A Ga atom (neighbours O at 1.91, 1.91, 1.93, 1.94 and 2.21 Å; nearest metal Ga at 2.96 Å; 3.76 Å from the defect) at an O vacancy (charge +1; the missing O was bonded to 3 Ga; nearest metals Ga at 1.6 Å, Ga at 1.9 Å, Ga at 2.3 Å, Ga at 3.0 Å and Ga at 3.7 Å) in non-crystalline Ga₂O₃ was studied in LAK on r²SCAN geometries (remark: not checked against measurements; a learned potential made the glass; the isotropic part lacks core polarization; this form is never the stable one in HSE06), where its isotropic ⁶⁹Ga hyperfine coupling equals 61.6 MHz, its principal ⁶⁹Ga hyperfine value (smallest in size) equals 58.6 MHz, its principal ⁶⁹Ga hyperfine value (middle in size) equals 58.8 MHz and its principal ⁶⁹Ga hyperfine value (largest in size) equals 67.4 MHz.

Within LAK on r²SCAN geometries, a Ga atom (neighbours O at 1.87, 1.88, 1.98, 1.99 and 2.01 Å; nearest metal Ga at 2.71 Å; 4.67 Å from the defect) at an O vacancy holding one H (charge 0; as H on metal; the missing O was bonded to 3 Ga and 1 Zn; nearest metals Ga at 1.6 Å, Ga at 1.9 Å, Ga at 2.3 Å, Zn at 2.7 Å and Ga at 3.4 Å) in amorphous Ga-Zn mixed oxide with a molar Ga-to-Zn ratio of 5:1 (remark: not checked against measurements; a learned potential made the glass; the isotropic part lacks core polarization; this form is never the stable one in HSE06) is found to have an isotropic ⁶⁹Ga hyperfine coupling of 26.3 MHz, a principal ⁶⁹Ga hyperfine value (smallest in size) of 25.3 MHz, a principal ⁶⁹Ga hyperfine value (middle in size) of 25.4 MHz and a principal ⁶⁹Ga hyperfine value (largest in size) of 28.3 MHz.

A Ga atom (neighbours O at 1.83, 1.83 and 1.88 Å; nearest metal Ga at 3.14 Å; 1.73 Å from the defect) with the most spin in its sphere at an O vacancy (charge +1; the missing O was bonded to 2 Ga and 2 Zn; nearest metals Ga at 1.7 Å, Zn at 2.1 Å, Zn at 2.3 Å, Ga at 2.6 Å and Zn at 3.5 Å) in low-density non-crystalline InGaZnO₄ (mass density 5.24 g/cm³) was studied in HSE06 on r²SCAN geometries (remark: not checked against measurements; a learned potential made the glass; the structure isn't a minimum in HSE06; this method's Ga and In couplings were 30 to 70% too small in two measured radicals; the isotropic part lacks core polarization; this form is never the stable one in HSE06), where its isotropic ⁶⁹Ga hyperfine coupling equals 1897 MHz, its principal ⁶⁹Ga hyperfine value (smallest in size) equals 1827 MHz, its principal ⁶⁹Ga hyperfine value (middle in size) equals 1830 MHz and its principal ⁶⁹Ga hyperfine value (largest in size) equals 2035 MHz.